Computed values

Calculations on the recoil ejection of F from the surface of HfO2(-111) (monoclinic), bare slab with 1.5 HF per nm² added (momentum imparted along the outward normal to F lying 0.07 Å below the uppermost atom and held to the surface by 1 F-Hf bond, 1.31 nm² surface cell at 0 K) with r2SCAN yield a fluorine–hafnium bond length to the surface before the kick of 1.96 Å, a QTAIM charge of the kicked F atom prior to the kick of -0.74 e and a mean Bader charge on the bonded Hf neighbors before the kick of 2.66 e.